Calculated properties

Calculations on Al5Ni4Ta [#123] with LDA yield an electronic DOS in a window of about ±0.2 eV centered on the Fermi energy of 0.393 states/eV per atom.